{"formula": "ThOsBr", "sg": "P4/nmm", "xc": "r2SCAN+rVV10", "volume [Å³ per atom]": 25.2}
{"formula": "hexagonal ScZr2CS2", "sg": "P6_3mc", "xc": "DFT-PBEsol", "volume [Å³ per atom]": 15.7}
{"formula": "rhombohedral niobium molybdenum silicide Nb3Mo3Si2", "sg": "R32", "xc": "DFT (r2SCAN)", "volume [Å³ per atom]": 15.5}
{"formula": "full-Heusler LuCo2Sn", "xc": "DFT (r2SCAN)", "volume [Å³ per atom]": 16.1}
{"formula": "trigonal rubidium sodium chromium iodide Rb2NaCrI6", "sg": "P-3m1", "xc": "DFT (r2SCAN)", "volume [Å³ per atom]": 43.0}
{"formula": "orthorhombic vanadium(III) oxyfluoride", "sg": "Cmmm", "xc": "r2SCAN+rVV10", "volume [Å³ per atom]": 10.8}
{"formula": "Ca3Ru2Ga2Si4", "sg": "Immm", "xc": "DFT (r2SCAN)", "volume [Å³ per atom]": 19.2}
{"formula": "tetragonal rubidium potassium iron sulfide RbKFe2S4", "sg": "P-4m2", "xc": "DFT (r2SCAN)", "volume [Å³ per atom]": 23.2}
{"formula": "trigonal cesium aluminum hydride Cs2AlH3", "sg": "P-3m1", "xc": "HSEsol", "volume [Å³ per atom]": 25.9}
{"formula": "Ac3CmBi4", "sg": "I4/mmm", "xc": "DFT (r2SCAN)", "volume [Å³ per atom]": 39.4}
{"formula": "rhombohedral scandium tantalum carbide Sc2Ta3C5", "sg": "R-3m", "xc": "DFT-PBE", "volume [Å³ per atom]": 11.6}
{"formula": "hexagonal sodium tin arsenide NaSnAs", "sg": "P6_3mc", "xc": "DFT-PBE", "volume [Å³ per atom]": 28.2}
{"formula": "rhombohedral sodium magnesium chloride Na2Mg3Cl8", "sg": "R-3m", "case": "nonmagnetic calculation", "xc": "r2SCAN+rVV10", "volume [Å³ per atom]": 22.9}
{"formula": "hexagonal erbium copper germanide ErCuGe", "sg": "P6_3mc", "xc": "DFT (r2SCAN)", "volume [Å³ per atom]": 18.2}
{"formula": "orthorhombic potassium uranium phosphide K5UP4", "sg": "Cmc2_1", "xc": "DFT-PBE", "volume [Å³ per atom]": 39.3}
{"formula": "trigonal intermetallic Ni3CuAl2", "sg": "P-3m1", "xc": "DFT-PBE", "volume [Å³ per atom]": 11.8}
{"formula": "Bi2OCl3F", "sg": "P-1", "xc": "DFT (r2SCAN)", "volume [Å³ per atom]": 22.4}
{"formula": "monoclinic rubidium calcium silicide Rb2CaSi4", "sg": "P2_1/m", "xc": "DFT (r2SCAN)", "volume [Å³ per atom]": 29.9}
{"formula": "hexagonal Al(CO3)F", "sg": "P-6", "xc": "DFT (r2SCAN)", "volume [Å³ per atom]": 12.4}
{"formula": "tetragonal copper cadmium oxide Cu2CdO2", "sg": "I4_1/amd", "xc": "DFT (r2SCAN)", "volume [Å³ per atom]": 12.9}
{"formula": "monoclinic Co2O(PO4)", "sg": "C2/c", "xc": "r2SCAN+U", "volume [Å³ per atom]": 10.8}
{"formula": "orthorhombic cesium potassium chloride Cs2KCl3", "sg": "Cmcm", "xc": "r2SCAN+rVV10", "volume [Å³ per atom]": 34.3}
{"formula": "orthorhombic OsN2Br2", "sg": "Fmm2", "xc": "rev-vdW-DF2", "volume [Å³ per atom]": 22.1}
{"formula": "cubic KOsO4Cl", "sg": "F-43m", "xc": "r2SCAN+rVV10", "volume [Å³ per atom]": 17.6}